DFT results

Formula & Symmetry & Case & Functional & Computed electronic band gap [eV] \\
\hline
tetragonal gallium aluminum phosphide Ga$_2$AlP$_3$ & No. 119 & +1.5% (001) biaxial strain, out-of-plane dimension fixed & MS2 & 1.90 \\